When the reaction Ru(CH2CHCHCH2)(PhEt)* + O* → Ru(CH2CHCHCH2)* + cyclo[C(CH2CH3)(O)CHCHCHCHCH]* on Ru(0001) (PhEt: ethylbenzene) is calculated with harmonic transition-state theory on rev-vdW-DF2 (remark: this method missed its lab check on barriers; the saddle is only one stage's, and another may be higher; a lower path, on which other bonds change too, may exist; the barrier may be far too high, as the path may not begin at the reactant's lowest pose; the path may not begin at the reactant's pose; DFT didn't follow the whole path), the log10(k_rev/s⁻¹) at 300 °C, per site at unit coverages is 0.0.

We ran harmonic transition-state theory on rev-vdW-DF2 on the reaction MoCp(CO)(NO)* → MoCp(NO)* + CO* on Mo(111) (remark: this method missed its lab check on barriers; further bonds break past the saddle) and found that its log10(k_rev/s⁻¹) at 300 °C, per site at unit coverages is 12.6.

When the Rh(111)-mediated conversion of Rh(cyclo[C(CHCH₃)CHCHCHCH])(1,3-CHD)* to Rh(1,3-CHD)* and cyclo[C(CHCH₃)CHCHCHCH]* (chd: 1,3-cyclohexadiene) is calculated with harmonic transition-state theory on r2SCAN+rVV10//rev-vdW-DF2 (remark: the same calculation in rev-vdW-DF2 missed its lab check on barriers; the slab's lower magnetic state isn't used), the log10(k_rev/s⁻¹) at 300 °C, per site at unit coverages is 4.0.